[r2SCAN] oxygen on Re(0001): adsorption energy of oxygen at a coverage of 1/4 ML = -3.86 eV, differential O adsorption energy from 1/4 to 1/2 ML = -3.83 eV, work function change at 1/4 ML = 0.15 eV, perpendicular O vibrational frequency at 1/4 ML = 541 1/cm